Computed values

PBEsol, harmonic gives tetragonal Ba2SrCl6 [No. 139] a lowest optical phonon at Γ (negative if imaginary) by PBEsol of 49 cm⁻¹, a highest phonon at Γ without the LO shift by PBEsol of 206 cm⁻¹, a lowest phonon among the waves that double the cell (negative if imaginary) by PBEsol of 24 cm⁻¹, a most imaginary phonon (negative, or 0 if there is none) by PBEsol of 0 cm⁻¹, a top of the phonon spectrum by PBEsol of 212 cm⁻¹ and a mean phonon frequency by PBEsol of 125 cm⁻¹.
PBEsol, harmonic gives monoclinic NbO(PO4) [No. 15] a lowest optical phonon at Γ (negative if imaginary) by PBEsol of -173 cm⁻¹, a highest phonon at Γ without the LO shift by PBEsol of 1124 cm⁻¹, a lowest phonon among the waves that double the cell (negative if imaginary) by PBEsol of -161 cm⁻¹, a most imaginary phonon (negative, or 0 if there is none) by PBEsol of -173 cm⁻¹ and a top of the phonon spectrum by PBEsol of 1203 cm⁻¹.
PBEsol, harmonic predicts that tetragonal BaPd2Sb2 [No. 139] has a lowest optical phonon at Γ (negative if imaginary) by PBEsol of -42 cm⁻¹, a highest phonon at Γ without the LO shift by PBEsol of 172 cm⁻¹, a lowest phonon among the waves that double the cell (negative if imaginary) by PBEsol of -38 cm⁻¹, a most imaginary phonon (negative, or 0 if there is none) by PBEsol of -42 cm⁻¹ and a top of the phonon spectrum by PBEsol of 172 cm⁻¹.
PBEsol, harmonic gives tetragonal ThTc2Si2 [No. 139] (element: Tc) a lowest optical phonon at Γ (negative if imaginary) by PBEsol of 93 cm⁻¹, a highest phonon at Γ without the LO shift by PBEsol of 386 cm⁻¹, a lowest phonon among the waves that double the cell (negative if imaginary) by PBEsol of 59 cm⁻¹, a most imaginary phonon (negative, or 0 if there is none) by PBEsol of 0 cm⁻¹, a top of the phonon spectrum by PBEsol of 393 cm⁻¹ and a mean phonon frequency by PBEsol of 216 cm⁻¹.
PBEsol, harmonic predicts that rhombohedral SmCuO3 [No. 167] has a lowest optical phonon at Γ (negative if imaginary) by PBEsol of 55 cm⁻¹, a highest phonon at Γ without the LO shift by PBEsol of 616 cm⁻¹, a lowest phonon among the waves that double the cell (negative if imaginary) by PBEsol of 61 cm⁻¹, a most imaginary phonon (negative, or 0 if there is none) by PBEsol of 0 cm⁻¹, a top of the phonon spectrum by PBEsol of 616 cm⁻¹ and a mean phonon frequency by PBEsol of 301 cm⁻¹.
PBEsol, harmonic gives rutile NiF2 [P42/mnm] a lowest optical phonon at Γ (negative if imaginary) by PBEsol of 69 cm⁻¹, a highest phonon at Γ without the LO shift by PBEsol of 490 cm⁻¹, a lowest phonon among the waves that double the cell (negative if imaginary) by PBEsol of 95 cm⁻¹, a most imaginary phonon (negative, or 0 if there is none) by PBEsol of 0 cm⁻¹, a top of the phonon spectrum by PBEsol of 500 cm⁻¹ and a mean phonon frequency by PBEsol of 282 cm⁻¹.
PBEsol, harmonic gives half-Heusler ZrRuTe (element: Te) a lowest optical phonon at Γ (negative if imaginary) by PBEsol of 184 cm⁻¹, a highest phonon at Γ without the LO shift by PBEsol of 215 cm⁻¹, a lowest phonon among the waves that double the cell (negative if imaginary) by PBEsol of 107 cm⁻¹, a most imaginary phonon (negative, or 0 if there is none) by PBEsol of 0 cm⁻¹, a top of the phonon spectrum by PBEsol of 269 cm⁻¹ and a mean phonon frequency by PBEsol of 170 cm⁻¹.
PBEsol, harmonic gives cubic Rb2LiCrF6 [No. 225] a lowest optical phonon at Γ (negative if imaginary) by PBEsol of 104 cm⁻¹, a highest phonon at Γ without the LO shift by PBEsol of 508 cm⁻¹, a lowest phonon among the waves that double the cell (negative if imaginary) by PBEsol of 59 cm⁻¹, a most imaginary phonon (negative, or 0 if there is none) by PBEsol of 0 cm⁻¹, a top of the phonon spectrum by PBEsol of 554 cm⁻¹ and a mean phonon frequency by PBEsol of 236 cm⁻¹.